Calculated properties

(11-20)-oriented trigonal MgZnSe2 surface (#156), 4.1 Å thick film by revPBE+D3 -> CBM depth below vacuum 3.01 eV
wurtzite MgTe (P63mc), (10-10) surface, 4.0 Å film by LAK -> CBM depth below vacuum 2.64 eV
(010)-oriented orthorhombic SiO2 surface (#33), 7.1 Å thick film by DFT (r2SCAN) -> CBM depth below vacuum 3.91 eV [observed: SiO2 (amorphous): electron affinity 0.9 eV (300 K, approximate)]
Sb2Se3 (Pnma), sheet, 4 layers by r2SCAN+rVV10 -> CBM depth below vacuum 4.20 eV [observed: Sb2Se3 (Pnma): electron affinity 4.15 eV]
trigonal ScGe2SbS5 (#156), nanosheet, 1L by r2SCAN+rVV10 (remark: doubtful) -> CBM depth below vacuum 5.59 eV
(010)-oriented monoclinic Sc3AlN4 surface (#12), 7.7 Å thick film by r2SCAN+D3(BJ) -> CBM depth below vacuum 2.65 eV
rutile GeO2 (P42/mnm), (100) surface, 4.5 Å film by HSE06@PBE -> CBM depth below vacuum 5.83 eV
(100)-oriented orthorhombic InGaP2 surface (#31), 4.0 Å thick film by HSE06@PBE -> CBM depth below vacuum 3.43 eV